Calculations on the (101̄0) face of Ga₃RhY₂ (P6₃/mmc) (14.2 Å film) with DFT (PBEsol) yield a theoretical band-gap energy of 0.00 eV.
Calculations on the (0001) face of D019 PtCo₃ (P6₃/mmc) (6.1 Å film) with HSEsol (remark: doubtful) yield an average DOS within approximately ±0.2 eV of the Fermi level of 0.253 states/eV per atom and a DOS spin polarization near E_F of -2.09 %.
With HSE06 hybrid DFT, we obtain for Ba3Mg2As4 (C2/m) a theoretical band-gap energy of 0.19 eV.
With r2SCAN meta-GGA, we obtain for Ga₄N₃P (I4̄2m) a unit cell dimension a of 4.764 Å and a cell parameter along the c axis of 9.401 Å.
With HSE06 hybrid DFT, we obtain for a neutral Ti vacancy (V_Ti) (site 1 of 2) in Ti₃Nb₂HfC₆ (C2/m) (36-atom cell, from the pure elements) (remark: doubtful: it includes the strain energy of another functional's geometry) a defect formation enthalpy ΔH_f of 8.13 eV.
Calculations on a neutral Ga vacancy (V_Ga) in SnGaBa₂P (P1̄) (30-atom cell) with HSE06 hybrid DFT yield a theoretical largest spacing between adjacent energy levels near the Fermi level of 0.352 eV and a theoretical occupied-unoccupied gap of 0.000 eV.
Calculations on the (010) face of PbCdAsP (Cc) (12.9 Å film) with DFT (PBEsol) yield a surface energy σ of 0.52 J m-2.
Calculations on CuI2Br (P21/m) with PET-MAD-S 1.6 (machine-learned potential) yield a bulk modulus B of 18 GPa.